Calculated properties

Calculations on an O atom (bonded to 2 In and 1 Zn; to 3 In and 1 Zn without the defect; 1.77 Å from the defect) at interstitial H (charge +1; as a hydroxyl; nearest metals Ga at 2.4 Å, In at 2.6 Å, In at 2.8 Å, In at 2.9 Å and Zn at 3.2 Å) in In-Ga-Zn oxide (amorphous, 10:1:1 metal atomic ratio) with LAK on r²SCAN geometries (remark: such values missed their lab check; a learned potential made the glass; includes a lasting rearrangement of the glass) yield a ¹⁷O quadrupole coupling constant (C_Q) of 3.15 MHz. Calculations on an F atom (in C4F5; bonded to C; F-C 1.33 Å; one of 4 alike) of reacted hexafluorobutadiene (split into C4F5 (on O) and F (on Hf)) on aminated monoclinic HfO2(001) slab with 3.8 NH2 and 3.8 OH per nm², both in bridge sites (coverage 0.95 × 10¹⁴ cm⁻²) with PBEsol ΔSCF on r²SCAN+rVV10 geometries (remark: not checked against measurements; the surface is metastable, as it has a lower form; other products may be lower) yield a ΔBE F 1s vs. gaseous C4F6 reference (F bonded to C, r(F–C) 1.31 Å) of -2.38 eV. With HSE06 on r²SCAN geometries, we obtain for an O atom (bonded to 1 In and 2 Ga; 3.16 Å from the defect) at an O vacancy (charge 0; the missing O was bonded to 1 Ga and 2 Zn; nearest metals Zn at 1.5 Å, Ga at 1.7 Å, Zn at 1.9 Å, Ga at 3.2 Å and In at 3.6 Å) in In-Ga-Zn oxide (amorphous, 1:4:1 metal atomic ratio) (remark: such values missed their lab check; a learned potential made the glass; includes a lasting rearrangement of the glass) a ¹⁷O quadrupole coupling constant (C_Q) of 6.13 MHz. With RPBE//r²SCAN+rVV10, we obtain for the reaction N2H4 → NHNH2* + H* (dissociative adsorption) on pristine Au(111) surface (1.16 nm² supercell) (remark: r2SCAN+rVV10 missed its lab check on barriers) an E_a,fwd, largest local-minimum-to-saddle rise of 1.66 eV, an energy of the transition state above the separated reactants of 1.58 eV, a backward barrier, largest climb from a minimum to a saddle of -0.04 eV and an E_a,overall (largest energy increase from any state to a later one) of 1.70 eV. With PBE0-D3(BJ) on r²SCAN+rVV10 geometries, we obtain for one N2 molecule in ZrSiO4 in non-crystalline form (most stable site in a single supercell, center 2.61 Å from the nearest unperturbed host atom, shortest guest–host distance d(N–O) = 2.65 Å) (remark: not checked against measurements; a learned potential made the glass) a dissolution energy (referenced to the free gas, negative if favorable) of -0.17 eV. With r²SCAN on r²SCAN+rVV10 geometries, we obtain for a surface Co atom (bonded to 7 Si, and to Ga of the adsorbate; 0.6 Å below the adsorbate-free surface's top heavy atom) beside reacted GaCl3 (split into Cl2Ga (on Co and Si) and Cl (on Co and Si)) on bare CoSi2(111), ending in a Si-Co-Si trilayer (coverage 0.91 per nm²) (remark: other products may be lower) an atoms-in-molecules (AIM) charge on Co in the ground state of -1.09 e and a net Bader charge of the core-ionized cobalt atom, core-hole charge included of -0.80 e. Calculations on a gallium self-interstitial neighboring a substitutional calcium impurity at the gallium site in β-Ga2O3 (space group C2/m) (ground-state configuration in each charge state) with hybrid DFT (HSE06) (remark: not checked against measurements) yield an E_f(strained) − E_f(unstrained) for q = +2 at E_F = E_VBM, hydrostatic ΔV/V_0 = -1.5% of 322 meV, an E_f(strained) − E_f(unstrained) for q = +2 at E_F = E_VBM, hydrostatic ΔV/V_0 = +1.5% of -326 meV, a strain-induced shift in formation energy under -2% in-plane biaxial strain on (001), q = +2, E_F = E_VBM of 254 meV, a strain-induced shift in formation energy under +2% in-plane biaxial strain on (001), q = +2, E_F = E_VBM of -230 meV, a formation energy relative to the unstrained crystal at -1% strain under [100] uniaxial stress, charge +2, Fermi energy at the valence band edge of 58 meV and a formation energy relative to the unstrained crystal at +1% strain under [100] uniaxial stress, charge +2, Fermi energy at the valence band edge of -64 meV. Calculations on the band of the antisymmetric C-H stretch of CH3 bonded to N (the 3rd highest in wavenumber of 3 such; one mode per cell) at the reacting site after the step SiMe3(NMe2) → SiMe3* + NMe2* on pristine β-Si3N4(0001) (1.5 nm² surface cell) with rev-vdW-DF2 (remark: such values missed their lab check in r2SCAN+rVV10; the product may have lower forms) yield a harmonic normal-mode frequency of 2942 cm-1.